Computed values

Task: estimate the RPBE result for diffusion of the pair of substitutional W and a vacancy on Ni sites along the (011) twin boundary in MnP-type NiSi (remark: not checked against measurements).
Answer: diffusion barrier along [100] 2.21 eV, diffusion barrier along [01-1] 2.21 eV, lowest-direction migration energy relative to bulk 0.24 eV and migration barrier in the easiest direction minus the bulk's, plus the segregation energy -0.19 eV